Within LDA, the orthorhombic Cu4Pt(0 0 1) surface in Immm, #71 (slab thickness = 6.6 Å) is found to have an electron work function of 4.5 eV.

The (100) surface of WGe2 in I4/mmm (6.6 Å film) was studied in PBEsol, where its electron work function equals 4.9 eV.

Within PBE+rVV10L, a (001)-cut slab of TiSi2 (~7 Å thick, outermost Si replaced by Mo) is found to have an electron work function of 4.8 eV.

Within PBEsol, a 2D slab of trigonal ZrSeTe in P3m1, #156 (3-layer stack) (remark: doubtful) is found to have an electron work function of 5.1 eV.

Within r²SCAN, the (11-20) surface of R8 Sn in R-3 (18.3 Å film, hydrogen-capped) (remark: doubtful) is found to have an electron work function of 4.3 eV.

A 2D slab of trigonal SnTi3S8 in P-3m1, #164 (1-layer slab) was studied in PBE+D3(BJ), where its electron work function equals 6.0 eV.

the orthorhombic CuCo4(0 0 1) surface in Immm, #71 (slab thickness = 12.2 Å) was studied in r²SCAN, where its electron work function equals 4.2 eV.

the tetragonal rutile VO2(1 0 0) surface (slab thickness = 4.6 Å) was studied in PBE, where its electron work function equals 5.5 eV. Measurements on VO2 (P21/c) find a work function of 4.81 eV.

the orthorhombic Al2Ni(0 0 1) surface in Immm, #71 (slab thickness = 8.0 Å) was studied in LDA, where its electron work function equals 4.0 eV.

The (001) surface of Ga in Cmce (13.4 Å film) was studied in rSCAN, where its electron work function equals 4.2 eV. Measurements on Ga (Cmce) find a work function of 4.32 eV (polycrystal, photoelectric effect).

Within PBE, the tetragonal AlGa2Ta(1 0 0) surface in I-4m2, #119 (slab thickness = 3.8 Å) (remark: doubtful) is found to have an electron work function of 3.8 eV.

The (111) surface of Cu in Fm-3m (8.2 Å film) was studied in PBE, where its electron work function equals 4.8 eV. Experimentally, the (111) surface of Cu (Fm-3m) has a work function of 4.89 eV (fcc, single crystal, (111) face).

Within LDA, the (100) surface of InB2P3 in Imm2 (5.1 Å film) is found to have an electron work function of 5.4 eV.

The (100) surface of Co2NiSi6 in I4/mmm (5.7 Å film) was studied in r2SCAN+rVV10, where its electron work function equals 5.0 eV.

the tetragonal Nb2TaTiC4(1 1 0) surface in P4mm, #99 (slab thickness = 6.6 Å) was studied in r²SCAN, where its electron work function equals 3.5 eV.

Within PBE, the (010) surface of CoNiGe2 in Pmn21 (5.3 Å film) is found to have an electron work function of 4.6 eV.

Within LDA, the CsCl-type FeCo(1 1 0) surface (slab thickness = 9.9 Å) is found to have an electron work function of 5.0 eV.

Within r²SCAN, the cubic Pb3Na(1 1 1) surface in Pm-3m, #221 (slab thickness = 11.2 Å) is found to have an electron work function of 3.4 eV.

the tetragonal V4TiSi3(1 0 1) surface in I4/mcm, #140 (slab thickness = 6.3 Å) was studied in r²SCAN, where its electron work function equals 4.1 eV.

the tetragonal ZrGeSb(1 0 1) surface in P4/nmm, #129 (slab thickness = 13.8 Å) was studied in optB86b-vdW, where its electron work function equals 4.7 eV.

the face-centered cubic Pt(0 0 1) surface (slab thickness = 15.6 Å) was studied in LDA, where its electron work function equals 6.0 eV. In experiments on Pt (fcc (A1), Fm-3m), the work function is 5.3 eV (thermionic).

Within r²SCAN, a (100)-cut slab of ordered W0.5Mo0.5Si2 (approximately 9 Å in thickness, {110}-oriented in the parent tetragonal frame, niobium in place of the outermost molybdenum) is found to have an electron work function of 4.0 eV.

the trigonal NiCoAs2(11-20) surface in P-3m1, #164 (slab thickness = 5.4 Å) was studied in PBE, where its electron work function equals 4.9 eV.

A sheet of FeSe was studied in r²SCAN (remark: doubtful), where its electron work function equals 4.5 eV.

the orthorhombic Ga2BAsSb2(1 0 0) surface in Imm2, #44 (slab thickness = 5.9 Å) was studied in LDA, where its electron work function equals 4.9 eV.

Within PBEsol, the orthorhombic PdPtGe2(0 1 0) surface in Pmc21, #26 (slab thickness = 12.3 Å) is found to have an electron work function of 4.8 eV.

Within RPBE, a neutral silicon-site vacancy (V_Si) (site 3 of 3) in a sheet of Si3H (32 atoms per supercell) is found to have an electron work function of 4.6 eV.

Within PW91, the cubic Cd(1 1 1) surface in Fm-3m, #225 (slab thickness = 22.7 Å) is found to have an electron work function of 4.0 eV. Experiment gives Cd (A3, P63/mmc) a work function of 4.1 eV.

Within PBEsol, the hexagonal FeBC(10-10) surface in P63mc, #186 (slab thickness = 9.4 Å) (remark: doubtful: the cells may differ in a second way, such as a distortion that only some of them made, so their differences needn't come from the stated change) is found to have an electron work function of 4.1 eV.

Within PW91, a (100) film of Pd2Ni3 (about 7 Å thick ({211} on the underlying cubic axes), with Pt for the outermost Pd) is found to have an electron work function of 5.3 eV.

the NaTl-type ZnLi(1 1 1) surface (slab thickness = 10.5 Å) was studied in PBEsol, where its electron work function equals 4.1 eV.

the WC-type MoN(11-20) surface in P-6m2, #187 (slab thickness = 5.7 Å) was studied in r²SCAN, where its electron work function equals 4.4 eV. As measured, MoN (phase not stated) has a work function of 5.33 eV (capacitor top electrode material).